Relaxed structures from a DFT study of the etch step (*Ge)SiH2F + HF(g) + H2O(g) → *GeH + H2O(g) + SiH2F2(g) (HF breaking the last Si-Ge back bond, with H2O as the proton's relay) on Ge(111), with one H on each top Ge atom

They can include metastable forms, forms that only their symmetry keeps from distorting, and reference structures, such as a clean host or a free molecule. Many lattices were held, and may come from another functional. Learned potentials proposed many of the starting structures, and made any amorphous part.

A slab (2 F, 54 Ge, 22 H, 1 O and 1 Si atoms), relaxed in r2SCAN+rVV10 with the first 27 atoms held:
80
Lattice="11.9997 0 0 -5.9999 10.3921 0 0 0 27.5" pbc="T T F"
H 0 0 6
H 4 0 6
H 8 0 6
H -2 3.464 6
H 2 3.464 6
H 6 3.464 6
H -4 6.928 6
H 0 6.928 6
H 4 6.928 6
Ge 0 0 7.541
Ge 4 0 7.541
Ge 8 0 7.541
Ge -2 3.464 7.541
Ge 2 3.464 7.541
Ge 6 3.464 7.541
Ge -4 6.928 7.541
Ge 0 6.928 7.541
Ge 4 6.928 7.541
Ge 0 2.309 8.358
Ge 4 2.309 8.358
Ge 8 2.309 8.358
Ge -2 5.773 8.358
Ge 2 5.773 8.358
Ge 6 5.773 8.358
Ge -4 9.237 8.358
Ge 0 9.237 8.358
Ge 4 9.237 8.358
Ge -0.001 2.311 10.793
Ge 4 2.318 10.802
Ge 7.997 2.311 10.793
Ge -2 5.771 10.79
Ge 2.004 5.772 10.796
Ge 5.994 5.774 10.805
Ge -4.015 9.235 10.798
Ge 0.002 9.248 10.782
Ge 4.003 9.234 10.8
Ge 2 1.154 11.608
Ge 6 1.157 11.618
Ge 9.999 1.154 11.607
Ge 0.003 4.619 11.609
Ge 3.999 4.622 11.648
Ge 7.999 4.618 11.611
Ge -1.995 8.09 11.567
Ge 1.995 8.085 11.597
Ge 5.994 8.075 11.659
Ge 9.989 1.152 14.049
Ge -0.001 4.613 14.049
Ge -1.981 8.085 13.985
Ge 2.014 8.066 14.033
Ge 2.006 1.157 14.051
Ge 6.005 1.162 14.062
Ge 3.997 4.622 14.103
Ge 7.999 4.601 14.053
Ge 6.002 8.047 14.129
Ge -1.996 3.457 14.841
Ge -3.936 6.912 14.814
Ge -0.003 6.929 14.811
Ge -6 10.39 14.817
Ge -1.994 10.375 14.815
Ge 1.999 10.371 14.832
Ge 1.991 3.458 14.864
Ge 6.002 3.464 14.873
Ge 3.981 6.923 14.935
H -3.729 6.909 16.343
H -0.008 0.06 16.382
H 1.967 3.439 16.411
H 6.028 3.44 16.418
H -1.992 3.451 16.391
H -0.069 6.938 16.357
H -2.008 10.336 16.369
H 2.018 10.366 16.384
Si 3.507 6.962 17.276
F 6.151 6.176 17.408
H 2.091 7.4 17.394
H 6.582 9.142 17.591
H 6.5 7.024 17.708
F 3.547 5.491 17.902
H -4.051 8.569 17.986
H 4.329 7.912 18.056
O 7.003 8.462 18.141

A slab (2 F, 54 Ge, 22 H, 1 O and 1 Si atoms), relaxed in r2SCAN+rVV10 with the first 27 atoms held:
80
Lattice="11.9997 0 0 -5.9999 10.3921 0 0 0 27.5" pbc="T T F"
H 0 0 6
H 4 0 6
H 8 0 6
H -2 3.464 6
H 2 3.464 6
H 6 3.464 6
H -4 6.928 6
H 0 6.928 6
H 4 6.928 6
Ge 0 0 7.541
Ge 4 0 7.541
Ge 8 0 7.541
Ge -2 3.464 7.541
Ge 2 3.464 7.541
Ge 6 3.464 7.541
Ge -4 6.928 7.541
Ge 0 6.928 7.541
Ge 4 6.928 7.541
Ge 0 2.309 8.358
Ge 4 2.309 8.358
Ge 8 2.309 8.358
Ge -2 5.773 8.358
Ge 2 5.773 8.358
Ge 6 5.773 8.358
Ge -4 9.237 8.358
Ge 0 9.237 8.358
Ge 4 9.237 8.358
Ge -0.005 2.307 10.793
Ge 4.001 2.321 10.799
Ge 7.992 2.303 10.792
Ge -2.003 5.765 10.795
Ge 2.005 5.772 10.799
Ge 5.985 5.763 10.793
Ge -4.002 9.23 10.794
Ge 0.012 9.227 10.8
Ge 3.985 9.227 10.792
Ge 5.994 1.146 11.61
Ge 9.996 1.147 11.603
Ge 2.003 1.151 11.592
Ge 0.003 4.615 11.609
Ge 7.993 4.612 11.605
Ge -1.995 8.077 11.603
Ge 5.992 8.075 11.593
Ge 3.995 4.622 11.656
Ge 2.003 8.07 11.652
Ge 2.025 1.165 14.032
Ge 9.97 1.16 14.05
Ge 5.879 8.004 14.03
Ge -1.959 8.075 14.049
Ge 6.011 1.154 14.053
Ge 0.014 4.613 14.052
Ge 7.991 4.578 14.052
Ge 4.002 4.729 14.108
Ge 2.115 8.02 14.103
Ge 7.984 6.931 14.708
Ge 6.005 10.36 14.703
Ge -1.984 3.466 14.842
Ge 2.029 3.471 14.832
Ge 5.966 3.466 14.841
Ge 0.048 6.924 14.834
Ge -1.99 10.384 14.828
Ge 1.996 10.355 14.836
Ge 4.02 6.925 15.26
H 7.979 6.902 16.315
H 5.998 10.378 16.311
H 8.012 0.037 16.388
H 1.982 3.419 16.384
H -1.988 3.459 16.394
H 6.024 3.452 16.394
H -0.004 6.896 16.39
H -2.01 10.381 16.382
H 7.087 7.745 16.993
H 6.287 9.189 16.99
H 2.285 8.138 17.545
O 6.528 8.38 17.569
H 2.703 5.636 17.738
H 5.684 7.92 17.848
Si 2.871 6.997 18.254
F 4.438 7.305 18.606
F 2.247 7.004 19.721

A slab (2 F, 54 Ge, 22 H, 1 O and 1 Si atoms), relaxed in r2SCAN+rVV10 with the first 27 atoms held:
80
Lattice="11.9997 0 0 -5.9999 10.3921 0 0 0 27.5" pbc="T T F"
H 0 0 6
H 4 0 6
H 8 0 6
H -2 3.464 6
H 2 3.464 6
H 6 3.464 6
H -4 6.928 6
H 0 6.928 6
H 4 6.928 6
Ge 0 0 7.541
Ge 4 0 7.541
Ge 8 0 7.541
Ge -2 3.464 7.541
Ge 2 3.464 7.541
Ge 6 3.464 7.541
Ge -4 6.928 7.541
Ge 0 6.928 7.541
Ge 4 6.928 7.541
Ge 0 2.309 8.358
Ge 4 2.309 8.358
Ge 8 2.309 8.358
Ge -2 5.773 8.358
Ge 2 5.773 8.358
Ge 6 5.773 8.358
Ge -4 9.237 8.358
Ge 0 9.237 8.358
Ge 4 9.237 8.358
Ge -0.007 2.314 10.793
Ge 4 2.325 10.799
Ge 7.992 2.308 10.793
Ge -2.005 5.774 10.795
Ge 2.005 5.776 10.798
Ge 5.984 5.769 10.794
Ge -4.006 9.239 10.794
Ge 0.015 9.233 10.8
Ge 3.984 9.232 10.792
Ge 2.001 1.159 11.595
Ge 5.993 1.151 11.61
Ge 9.995 1.152 11.604
Ge 0 4.622 11.608
Ge 7.992 4.619 11.606
Ge -1.996 8.087 11.599
Ge 5.99 8.081 11.593
Ge 3.994 4.626 11.656
Ge 2.004 8.072 11.653
Ge 2.025 1.171 14.037
Ge 9.966 1.159 14.05
Ge 5.877 8.01 14.032
Ge -1.96 8.077 14.043
Ge 6.009 1.153 14.053
Ge 0.009 4.612 14.05
Ge 7.986 4.578 14.052
Ge 4 4.735 14.109
Ge 2.115 8.018 14.102
Ge 7.984 6.932 14.703
Ge 6.004 10.366 14.705
Ge -1.99 3.464 14.842
Ge 2.027 3.477 14.833
Ge 5.962 3.465 14.84
Ge 0.045 6.923 14.83
Ge -1.991 10.384 14.827
Ge 1.993 10.35 14.834
Ge 4.021 6.929 15.268
H 7.993 6.9 16.31
H 5.99 10.378 16.313
H 8.013 0.022 16.387
H 1.978 3.427 16.386
H 6.023 3.45 16.393
H -1.993 3.454 16.394
H -0.006 6.896 16.385
H -2.008 10.378 16.381
H 7.117 7.749 16.984
H 6.3 9.186 16.985
H 2.302 8.058 17.625
O 6.557 8.381 17.563
H 2.788 5.571 17.793
H 5.722 7.912 17.851
Si 2.929 6.93 18.32
F 4.495 7.274 18.632
F 2.339 6.913 19.8

A slab (2 F, 54 Ge, 22 H, 1 O and 1 Si atoms), relaxed in r2SCAN+rVV10 with the first 27 atoms held:
80
Lattice="11.9997 0 0 -5.9999 10.3921 0 0 0 27.5" pbc="T T F"
H 0 0 6
H 4 0 6
H 8 0 6
H -2 3.464 6
H 2 3.464 6
H 6 3.464 6
H -4 6.928 6
H 0 6.928 6
H 4 6.928 6
Ge 0 0 7.541
Ge 4 0 7.541
Ge 8 0 7.541
Ge -2 3.464 7.541
Ge 2 3.464 7.541
Ge 6 3.464 7.541
Ge -4 6.928 7.541
Ge 0 6.928 7.541
Ge 4 6.928 7.541
Ge 0 2.309 8.358
Ge 4 2.309 8.358
Ge 8 2.309 8.358
Ge -2 5.773 8.358
Ge 2 5.773 8.358
Ge 6 5.773 8.358
Ge -4 9.237 8.358
Ge 0 9.237 8.358
Ge 4 9.237 8.358
Ge -0.005 2.305 10.791
Ge 3.991 2.302 10.791
Ge 7.994 2.302 10.792
Ge -2.006 5.764 10.792
Ge 1.994 5.773 10.797
Ge 5.991 5.77 10.798
Ge -4.015 9.223 10.794
Ge -0.007 9.228 10.796
Ge 3.996 9.226 10.802
Ge 1.993 1.142 11.601
Ge 5.993 1.147 11.605
Ge 9.996 1.147 11.603
Ge -0.004 4.613 11.611
Ge 3.991 4.609 11.608
Ge 7.993 4.61 11.607
Ge -2.009 8.073 11.603
Ge 1.994 8.078 11.633
Ge 5.993 8.072 11.644
Ge 1.986 1.14 14.039
Ge 5.99 1.149 14.045
Ge 9.997 1.148 14.042
Ge 3.992 4.604 14.05
Ge 7.997 4.612 14.048
Ge -2.018 8.075 14.042
Ge -0.006 4.609 14.054
Ge 1.995 8.079 14.086
Ge 6.002 8.077 14.097
Ge 7.995 0.009 14.84
Ge 1.995 3.444 14.83
Ge 5.999 3.458 14.834
Ge 9.994 3.453 14.834
Ge -0.021 6.921 14.831
Ge 4.002 6.909 14.835
Ge -2.009 10.385 14.827
Ge 11.991 0.001 14.852
Ge 8.004 6.91 14.857
H 8 0.049 16.39
H 0 0.052 16.395
H 2 3.421 16.38
H 6 3.455 16.385
H 10 3.451 16.385
H -3.942 6.889 16.401
H -0.069 6.918 16.386
H 4.022 6.872 16.377
H -2.006 10.382 16.379
H 2.036 5.7 17.577
H 2.038 8.198 17.554
O 5.942 8.072 17.827
Si 2.133 6.955 18.332
H 5.292 7.672 18.416
H 6.646 8.375 18.408
F 3.529 6.965 19.111
F 1.007 6.965 19.449

A slab (2 F, 54 Ge, 22 H, 1 O and 1 Si atoms), relaxed in r2SCAN+rVV10 with the first 27 atoms held:
80
Lattice="11.9997 0 0 -5.9999 10.3921 0 0 0 27.5" pbc="T T F"
H 0 0 6
H 4 0 6
H 8 0 6
H -2 3.464 6
H 2 3.464 6
H 6 3.464 6
H -4 6.928 6
H 0 6.928 6
H 4 6.928 6
Ge 0 0 7.541
Ge 4 0 7.541
Ge 8 0 7.541
Ge -2 3.464 7.541
Ge 2 3.464 7.541
Ge 6 3.464 7.541
Ge -4 6.928 7.541
Ge 0 6.928 7.541
Ge 4 6.928 7.541
Ge 0 2.309 8.358
Ge 4 2.309 8.358
Ge 8 2.309 8.358
Ge -2 5.773 8.358
Ge 2 5.773 8.358
Ge 6 5.773 8.358
Ge -4 9.237 8.358
Ge 0 9.237 8.358
Ge 4 9.237 8.358
Ge 0.005 2.324 10.795
Ge 4.008 2.318 10.79
Ge 8.011 2.313 10.788
Ge -1.988 5.778 10.795
Ge 2.002 5.781 10.798
Ge 6.002 5.784 10.799
Ge -4.002 9.238 10.795
Ge 0.011 9.245 10.793
Ge 4.014 9.238 10.802
Ge 2.009 1.162 11.588
Ge 6.01 1.163 11.603
Ge 10.012 1.159 11.608
Ge 0.009 4.629 11.639
Ge 4.004 4.625 11.613
Ge 8.008 4.623 11.594
Ge -1.992 8.093 11.597
Ge 2.01 8.089 11.622
Ge 6.009 8.086 11.654
Ge 1.998 1.176 14.019
Ge 6.022 1.165 14.045
Ge 10.007 1.162 14.047
Ge 8.008 4.611 14.029
Ge -1.988 8.08 14.035
Ge 0.007 4.625 14.093
Ge 4 4.64 14.056
Ge 2.022 8.073 14.068
Ge 6.006 8.091 14.117
Ge 0.014 0.031 14.844
Ge 4.003 0.011 14.783
Ge 6.004 3.475 14.827
Ge 9.999 3.463 14.845
Ge -3.977 6.909 14.825
Ge 2.015 10.388 14.84
Ge 2.015 3.462 14.854
Ge 0.005 6.942 14.86
Ge 4.015 6.931 14.915
H 4.013 0.03 16.349
H 8.011 0.015 16.39
H 0.037 0.131 16.387
H 2.029 3.379 16.398
H 6.025 3.467 16.377
H 9.972 3.454 16.395
H -3.901 6.822 16.372
H -0.05 6.984 16.407
F 2.296 5.883 17.336
Si 3.683 6.714 17.267
F 5.981 8.174 17.48
H -3.377 9.7 17.465
H 6.855 8.521 17.711
H 4.694 5.875 17.943
H 3.423 7.989 17.965
H -3.111 8.288 17.99
O -3.726 9.028 18.069

A slab (2 F, 54 Ge, 22 H, 1 O and 1 Si atoms), relaxed in r2SCAN+rVV10 with the first 27 atoms held:
80
Lattice="11.9997 0 0 -5.9999 10.3921 0 0 0 27.5" pbc="T T F"
H 0 0 6
H 4 0 6
H 8 0 6
H -2 3.464 6
H 2 3.464 6
H 6 3.464 6
H -4 6.928 6
H 0 6.928 6
H 4 6.928 6
Ge 0 0 7.541
Ge 4 0 7.541
Ge 8 0 7.541
Ge -2 3.464 7.541
Ge 2 3.464 7.541
Ge 6 3.464 7.541
Ge -4 6.928 7.541
Ge 0 6.928 7.541
Ge 4 6.928 7.541
Ge 0 2.309 8.358
Ge 4 2.309 8.358
Ge 8 2.309 8.358
Ge -2 5.773 8.358
Ge 2 5.773 8.358
Ge 6 5.773 8.358
Ge -4 9.237 8.358
Ge 0 9.237 8.358
Ge 4 9.237 8.358
Ge 0.005 2.315 10.798
Ge 4.003 2.307 10.793
Ge 8.01 2.307 10.793
Ge -1.987 5.771 10.793
Ge 1.999 5.773 10.798
Ge 6.002 5.777 10.799
Ge -4.007 9.237 10.794
Ge 0.016 9.24 10.786
Ge 4.008 9.231 10.803
Ge 2.003 1.152 11.609
Ge 6.008 1.156 11.604
Ge 10.009 1.151 11.616
Ge 0.007 4.618 11.641
Ge 4.003 4.617 11.609
Ge 8.007 4.618 11.602
Ge -1.991 8.091 11.567
Ge 2.008 8.08 11.625
Ge 6.003 8.077 11.652
Ge 6.016 1.142 14.046
Ge 2.011 1.153 14.048
Ge 8.02 4.618 14.045
Ge -1.97 8.094 13.984
Ge 10.015 1.141 14.061
Ge 0.015 4.622 14.093
Ge 3.99 4.634 14.051
Ge 2.021 8.064 14.072
Ge 6.008 8.071 14.115
Ge -1.99 3.452 14.844
Ge 6.002 3.464 14.798
Ge -3.94 6.937 14.802
Ge -0.008 6.943 14.841
Ge -1.988 10.383 14.821
Ge 2.015 10.38 14.846
Ge 0.021 -0.001 14.861
Ge 2.015 3.45 14.865
Ge 4.013 6.918 14.927
H -3.778 6.957 16.34
H 0.026 0.031 16.409
H 8.01 0.002 16.397
H 2.039 3.407 16.41
H 5.995 3.421 16.364
H 9.979 3.457 16.4
H -0.115 7 16.38
H -1.982 10.349 16.371
F 2.094 6.06 17.252
Si 3.607 6.645 17.265
H 6.722 4.577 17.581
F 6.034 7.458 17.597
H 6.493 6.632 17.822
H 8.072 5.25 17.868
H 4.388 5.56 17.895
O 7.143 5.261 18.128
H 3.54 7.885 18.06

A slab (2 F, 54 Ge, 22 H, 1 O and 1 Si atoms), relaxed in r2SCAN+rVV10 with the first 27 atoms held:
80
Lattice="11.9997 0 0 -5.9999 10.3921 0 0 0 27.5" pbc="T T F"
H 0 0 6
H 4 0 6
H 8 0 6
H -2 3.464 6
H 2 3.464 6
H 6 3.464 6
H -4 6.928 6
H 0 6.928 6
H 4 6.928 6
Ge 0 0 7.541
Ge 4 0 7.541
Ge 8 0 7.541
Ge -2 3.464 7.541
Ge 2 3.464 7.541
Ge 6 3.464 7.541
Ge -4 6.928 7.541
Ge 0 6.928 7.541
Ge 4 6.928 7.541
Ge 0 2.309 8.358
Ge 4 2.309 8.358
Ge 8 2.309 8.358
Ge -2 5.773 8.358
Ge 2 5.773 8.358
Ge 6 5.773 8.358
Ge -4 9.237 8.358
Ge 0 9.237 8.358
Ge 4 9.237 8.358
Ge 0.011 2.308 10.797
Ge 4 2.313 10.796
Ge 8.013 2.318 10.783
Ge -1.991 5.786 10.796
Ge 2.005 5.78 10.793
Ge 6.006 5.786 10.796
Ge -3.999 9.244 10.805
Ge 0 9.247 10.796
Ge 4.01 9.241 10.797
Ge 2.008 1.157 11.643
Ge 6.013 1.17 11.593
Ge 10.007 1.16 11.607
Ge 0.008 4.621 11.606
Ge 4.007 4.625 11.604
Ge 8.01 4.624 11.594
Ge -1.996 8.093 11.635
Ge 2.005 8.091 11.605
Ge 6.007 8.089 11.643
Ge 6.008 1.164 14.027
Ge 10.006 1.154 14.047
Ge 0.006 4.607 14.049
Ge 4.007 4.626 14.046
Ge 8.01 4.624 14.028
Ge 2.016 8.094 14.05
Ge 1.999 1.155 14.095
Ge -2.005 8.098 14.088
Ge 6.006 8.095 14.095
Ge 8.001 0.012 14.836
Ge 6.014 3.469 14.819
Ge 9.998 3.462 14.83
Ge 0.013 6.924 14.811
Ge 4.024 0.025 14.855
Ge 11.991 0.013 14.882
Ge 2.012 3.473 14.853
Ge 4.005 6.927 14.864
Ge 8.002 6.909 14.855
H 7.984 0.017 16.384
H 4.118 0.079 16.398
H 11.917 0.051 16.421
H -2.003 3.469 16.381
H 2.009 3.488 16.402
H 6.019 3.466 16.372
H 8.018 6.785 16.395
H 0.041 6.898 16.377
Si 3.939 6.891 17.237
F -4.034 9.211 17.279
H -1.415 7.581 17.412
H -3.241 8.772 17.588
H 2.969 5.878 17.725
H 5.275 6.631 17.824
F 3.432 8.323 17.76
O -1.888 8.076 18.097
H -1.256 8.738 18.4

A slab (2 F, 54 Ge, 22 H, 1 O and 1 Si atoms), relaxed in r2SCAN+rVV10 with the first 27 atoms held:
80
Lattice="11.9997 0 0 -5.9999 10.3921 0 0 0 27.5" pbc="T T F"
H 0 0 6
H 4 0 6
H 8 0 6
H -2 3.464 6
H 2 3.464 6
H 6 3.464 6
H -4 6.928 6
H 0 6.928 6
H 4 6.928 6
Ge 0 0 7.541
Ge 4 0 7.541
Ge 8 0 7.541
Ge -2 3.464 7.541
Ge 2 3.464 7.541
Ge 6 3.464 7.541
Ge -4 6.928 7.541
Ge 0 6.928 7.541
Ge 4 6.928 7.541
Ge 0 2.309 8.358
Ge 4 2.309 8.358
Ge 8 2.309 8.358
Ge -2 5.773 8.358
Ge 2 5.773 8.358
Ge 6 5.773 8.358
Ge -4 9.237 8.358
Ge 0 9.237 8.358
Ge 4 9.237 8.358
Ge -0.008 2.311 10.794
Ge 3.991 2.308 10.793
Ge 7.991 2.307 10.791
Ge -2.006 5.772 10.793
Ge 1.991 5.774 10.795
Ge 5.99 5.78 10.799
Ge -4.019 9.233 10.797
Ge -0.006 9.241 10.791
Ge 3.998 9.235 10.8
Ge 1.992 1.151 11.607
Ge 5.992 1.156 11.613
Ge 9.992 1.155 11.609
Ge -0.005 4.618 11.619
Ge 3.993 4.617 11.607
Ge 7.992 4.616 11.599
Ge -2.007 8.086 11.591
Ge 1.993 8.084 11.607
Ge 5.989 8.079 11.657
Ge 1.99 1.144 14.045
Ge 10.002 1.146 14.049
Ge 3.993 4.617 14.048
Ge 7.999 4.608 14.037
Ge -1.995 8.084 14.024
Ge 2.004 8.071 14.049
Ge 5.998 1.147 14.055
Ge 0.001 4.612 14.063
Ge 6 8.082 14.122
Ge 2.003 3.448 14.839
Ge 5.999 3.461 14.831
Ge 9.996 3.455 14.832
Ge -3.973 6.912 14.821
Ge -0.008 6.929 14.828
Ge -2.006 10.385 14.83
Ge 2.004 10.383 14.834
Ge -0.003 0.01 14.872
Ge 3.997 6.915 14.887
H -0.001 0.078 16.413
H 2.014 3.426 16.388
H 6.017 3.467 16.385
H 9.988 3.458 16.385
H -3.854 6.868 16.364
H -0.042 6.948 16.378
H -2.002 10.369 16.38
H 2.01 10.38 16.385
Si 3.558 6.734 17.212
H 2.245 6.05 17.321
F 6.16 8.127 17.556
F 4.593 5.725 17.95
H 3.509 8.009 17.955
H 6.62 7.441 18.058
H 7.899 5.778 18.361
H 6.4 5.611 18.67
O 7.162 6.187 18.827
